DFT results

compound; space group; method; remark; magnetic moment [μ_B/atom]
orthorhombic Ca5 Ge2 Te2; Cmce; r2SCAN; -; 0.00
monoclinic As1 Bi1 O4; C2/c; r2SCAN; -; 0.00
Pd12Cu3Sb4; P63/m; r2SCAN; -; 0.00
triclinic S38 Ta6 Ti1 V12 W1; P1; r2SCAN; the magnetic order is undecided; 0.00
tetragonal ordered Ta0.5Nb0.5SiSb; P4mm; r2SCAN; -; 0.00
tetragonal C3 N1 Ta2 Zr2; I4/mmm; r2SCAN; -; 0.00
Mn7O8; Fm-3m; HSE06; the magnetic order is undecided; 0.20
Hf2BBi2; P-3m1; revTPSS; -; 0.00
cubic Ga2 Ir1 Pd1; Fm-3m; r2SCAN; -; 0.00
orthorhombic As1 Ba5 K1 O2 Si1; Pmn21; r2SCAN+rVV10; -; 0.00
cubic O1 Zr1; Pm-3m; r2SCAN; -; 0.00
triclinic Cs2 O13 S4; P-1; r2SCAN+rVV10; -; 0.00